Simulation summary

[vdW-DF-cx] S₃Se₂Te₃Zr₄ (Cm, #8) (remark: doubtful: it includes the strain energy of another functional's geometry): mixing energy relative to Zr₂SeTe₃ and Zr₂SeS₃ in the Pm structure = 17.55 meV per atom